Simulation summary

DFT-r2SCAN run on Pd4Si [Cmmm] finished: main component Vzz of the EFG tensor at Si = 0.68 ×10²¹ V/m², η of the EFG at Si = 0.13
DFT-r2SCAN run on In2GeF6 [P-3m1] finished: main component Vzz of the EFG tensor at In = 1.38 ×10²¹ V/m², η of the EFG at In = 0.00, abs(CQ) for In = 25.7 MHz, position of the highest-frequency peak in the indium NQR spectrum = 4.29 MHz, main component Vzz of the EFG tensor at Ge = 0.75 ×10²¹ V/m², η of the EFG at Ge = 0.00
r2SCAN+rVV10 run on K5O2Br [Cmcm] finished: main component Vzz of the EFG tensor at O = 1.23 ×10²¹ V/m², η of the EFG at O = 0.73, abs(CQ) for O = 0.763 MHz, position of the highest-frequency peak in the oxygen NQR spectrum = 0.211 MHz, main component Vzz of the EFG tensor at Br = 0.29 ×10²¹ V/m², η of the EFG at Br = 0.47
r2SCAN+U run on Li2FeVP2O8F2 [P-1, no. 2] finished: main component Vzz of the EFG tensor at Li = 0.113 ×10²¹ V/m², η of the EFG at Li = 0.47, abs(CQ) for Li = 0.110 MHz, position of the highest-frequency peak in the lithium NQR spectrum = 0.057 MHz, main component Vzz of the EFG tensor at Fe = 5.76 ×10²¹ V/m², η of the EFG at Fe = 0.39
DFT-r2SCAN run on Na2HPO4 [P21, no. 4] finished: main component Vzz of the EFG tensor at H = 1.95 ×10²¹ V/m², η of the EFG at H = 0.19, abs(CQ) for H = 0.135 MHz, position of the highest-frequency peak in the hydrogen NQR spectrum = 0.108 MHz, main component Vzz of the EFG tensor at P = 4.93 ×10²¹ V/m², η of the EFG at P = 0.49
DFT-r2SCAN run on InAgPdBa [R3m, no. 160] finished: main component Vzz of the EFG tensor at Ba = -10.3 ×10²¹ V/m², η of the EFG at Ba = 0.00, abs(CQ) for Ba = 58.9 MHz, position of the highest-frequency peak in the barium NQR spectrum = 29.5 MHz, main component Vzz of the EFG tensor at Pd = 9.45 ×10²¹ V/m², η of the EFG at Pd = 0.00
r2SCAN+rVV10 run on C5H4N4O [C2/c, no. 15] finished: main component Vzz of the EFG tensor at O = 25.8 ×10²¹ V/m², η of the EFG at O = 0.57, abs(CQ) for O = 16.0 MHz, position of the highest-frequency peak in the oxygen NQR spectrum = 4.54 MHz
DFT-r2SCAN run on Sr2PdAu3As4 [P-4m2] finished: main component Vzz of the EFG tensor at Sr = -0.48 ×10²¹ V/m², η of the EFG at Sr = 0.31, abs(CQ) for Sr = 3.55 MHz, position of the highest-frequency peak in the strontium NQR spectrum = 0.588 MHz